Simulation summary

With HSE06 on r2SCAN+rVV10 geometries, we obtain for non-ferroelectric orthorhombic HfO$_{2}$ with Pbcn symmetry (in-plane lattice fixed to the polar phase's (101) plane at +3% biaxial strain, most stable orientation of this phase) (remark: not checked against measurements) a relative energy with respect to the ferroelectric Pca2_1 film of -48.8 meV per formula unit.
With r²SCAN, we obtain for HfO$_{2}$:Y (Pca2₁, 6.25% cation-site substitution, 1.56% of O sites vacant for charge balance) (Hf$_{30}$Y$_{2}$O$_{63}$ SQS supercell, one configuration, matched to the polar phase's (111) plane at 0% biaxial strain, own lowest-energy orientation) (remark: not checked against measurements) a relative energy with respect to the ferroelectric Pca2_1 film of 0.0 meV per formula unit.
Calculations on monoclinic P21/c HfO$_{2}$ with 6.25% cation-site Mg doping and 3.12% of O sites vacant for charge compensation (Hf$_{30}$Mg$_{2}$O$_{62}$ SQS supercell, one configuration, matched to the polar phase's (111) plane at 0% biaxial strain, own lowest-energy orientation) with HSE06 on r2SCAN+rVV10 geometries (remark: not checked against measurements; the monoclinic phase is strongly distorted) yield a relative energy with respect to the ferroelectric Pca2_1 film of 7.7 meV per formula unit.
Calculations on Hf$_{0.5}$Zr$_{0.5}$O$_{2}$:N in the monoclinic P21/c phase, N on 3.12% of the anion sublattice, compensating V_O on 1.56% of sites (Hf$_{16}$Zr$_{16}$O$_{61}$N$_{2}$ SQS supercell, one configuration, matched to the polar phase's (111) plane at -2% biaxial strain, own lowest-energy orientation) with r2SCAN+rVV10 (remark: not checked against measurements; the monoclinic phase is strongly distorted) yield a relative energy with respect to the ferroelectric Pca2_1 film of 5.6 meV per formula unit.
With r2SCAN+rVV10, we obtain for m-ZrO$_{2}$ (P21/c) (in-plane lattice fixed to the polar phase's (101) plane at +3% biaxial strain, most stable orientation of this phase) (remark: not checked against measurements) a relative energy with respect to the ferroelectric Pca2_1 film of -53.5 meV per formula unit.
Calculations on the antipolar Pbca phase of ZrO$_{2}$ with Lu substituted on 6.25% of the cation sites and 1.56% of the O sites vacant for charge compensation (Zr$_{30}$Lu$_{2}$O$_{63}$ SQS supercell, one configuration, matched to the polar phase's (111) plane at -2% biaxial strain, own lowest-energy orientation) with DFT-LDA (remark: not checked against measurements) yield a relative energy with respect to the ferroelectric Pca2_1 film of -11.0 meV per formula unit.
With r²SCAN, we obtain for monoclinic P21/c ZrO$_{2}$ with 6.25% cation-site Ba doping and 3.12% of O sites vacant for charge compensation (Zr$_{30}$Ba$_{2}$O$_{62}$ SQS supercell, one configuration, matched to the polar phase's (111) plane at +2% biaxial strain, own lowest-energy orientation) (remark: not checked against measurements; the polar phase is strongly distorted) a relative energy with respect to the ferroelectric Pca2_1 film of -3.9 meV per formula unit.
With HSE06 on r2SCAN+rVV10 geometries, we obtain for the antipolar Pbca phase of HfO$_{2}$ with Nd substituted on 6.25% of the cation sites and 1.56% of the O sites vacant for charge compensation (Hf$_{30}$Nd$_{2}$O$_{63}$ SQS supercell, one configuration, matched to the polar phase's (111) plane at 0% biaxial strain, own lowest-energy orientation) (remark: not checked against measurements) a relative energy with respect to the ferroelectric Pca2_1 film of -6.8 meV per formula unit.
With HSE06 on r2SCAN+rVV10 geometries, we obtain for tetragonal (P42/nmc) Hf0.5Zr0.5O2 with Sr on 6.25% of the cation sites and compensating vacancies on 3.12% of the O sites (clamped to the polar phase's (111) plane at 0% biaxial strain, in its own lowest orientation, one quasi-random Hf15Zr15Sr2O62 cell) (remark: the same calculation in r2SCAN+rVV10 missed its lab check; the tetragonal cell is distorted, and is tetragonal only on average) a relative energy with respect to the ferroelectric Pca2_1 film of -19.0 meV per formula unit.
With HSE06 on r2SCAN+rVV10 geometries, we obtain for t-Hf$_{0.5}$Zr$_{0.5}$O$_{2}$:La (P42/nmc) with 12.5% La on the cation sublattice and 3.12% charge-compensating V_O on the O sublattice (Hf$_{14}$Zr$_{14}$La$_{4}$O$_{62}$ SQS supercell, one configuration, matched to the polar phase's (001) plane at +2% biaxial strain, own lowest-energy orientation) (remark: the same calculation in r2SCAN+rVV10 missed its lab check; the polar phase is strongly distorted; the tetragonal cell is distorted, and is tetragonal only on average) a relative energy with respect to the ferroelectric Pca2_1 film of 1.7 meV per formula unit.
With r2SCAN+rVV10, we obtain for monoclinic HfO$_{2}$, space group P21/c, with Y on 6.25% and Ta on 6.25% of cation sites (Hf$_{28}$Y$_{2}$Ta$_{2}$O$_{64}$ SQS supercell, one configuration, matched to the polar phase's (001) plane at -2% biaxial strain, own lowest-energy orientation) (remark: not checked against measurements) a relative energy with respect to the ferroelectric Pca2_1 film of -28.2 meV per formula unit.
Calculations on orthorhombic antipolar HfO$_{2}$ (space group No. 61, Pbca) containing cerium on 12.5% of its cation sites (Hf$_{28}$Ce$_{4}$O$_{64}$ SQS supercell, one configuration, matched to the polar phase's (111) plane at -2% biaxial strain, own lowest-energy orientation) with r2SCAN+rVV10 (remark: not checked against measurements) yield a relative energy with respect to the ferroelectric Pca2_1 film of -14.8 meV per formula unit.